Calculated properties

At the Meep, on r2SCAN level, Ga2Au4Na (space group P21/c) shows a wire-grid polarizer extinction ratio at 193 nm of 12.1 dB and a wire grid polarizer transmission (193 nm) of 24 %.

According to Meep, on r2SCAN+rVV10, La3BiTe2 (space group Cmmm) has a wire-grid polarizer extinction ratio at 193 nm of 21.3 dB and a wire grid polarizer transmission (193 nm) of 29 %.

At the Meep, on r2SCAN+U with the gap of HSE06 level, KVO6S (space group P212121) shows a wire-grid polarizer extinction ratio at 193 nm of 10.4 dB and a wire grid polarizer transmission (193 nm) of 49 %.

At the Meep, on r2SCAN+rVV10 level, GeSb4S4 (space group P-3m1) (gap: HSE06, wavelength: 193, period: 100, width: 30, height: 150) shows a wire-grid polarizer extinction ratio at 193 nm of 8.5 dB and a wire grid polarizer transmission (193 nm) of 24 %.

At the Meep, on r2SCAN level, MnPd15Au4 (space group P4/mmm) shows a wire-grid polarizer extinction ratio at 193 nm of 9.8 dB and a wire grid polarizer transmission (193 nm) of 22 %.

At the Meep, on r2SCAN+U with the gap of HSE06 level, V2MnAg2SrO8 (space group C2/c) shows a wire-grid polarizer extinction ratio at 193 nm of 31.6 dB and a wire grid polarizer transmission (193 nm) of 30 %.

According to Meep, on r2SCAN+rVV10 with the gap of HSE06, Ga2MgSiN4 (space group I-42m) has a wire-grid polarizer extinction ratio at 193 nm of 14.1 dB and a wire grid polarizer transmission (193 nm) of 32 %.

According to Meep, on r2SCAN with the gap of HSE06, LuLaO3 (space group Pnma) has a wire-grid polarizer extinction ratio at 193 nm of 1.5 dB and a wire grid polarizer transmission (193 nm) of 84 %.

At the Meep, on r2SCAN level, InNi3Ge2 (space group P6/mmm) shows a wire-grid polarizer extinction ratio at 193 nm of 18.0 dB and a wire grid polarizer transmission (193 nm) of 31 %.

According to Meep, on r2SCAN+U with the gap of HSE06, V3Fe2CuO12 (space group P-1) (gap: HSE06, wavelength: 193, period: 100, width: 30, height: 150) has a wire-grid polarizer extinction ratio at 193 nm of 35.0 dB and a wire grid polarizer transmission (193 nm) of 28 %.

According to Meep, on r2SCAN+U with the gap of HSE06, perovskite CrTlO3 has a wire-grid polarizer extinction ratio at 193 nm of 43.7 dB and a wire grid polarizer transmission (193 nm) of 27 %.

At the Meep, on r2SCAN with the gap of HSE06 level, orthorhombic W3Y2O12 shows a wire-grid polarizer extinction ratio at 193 nm of 5.5 dB and a wire grid polarizer transmission (193 nm) of 65 %.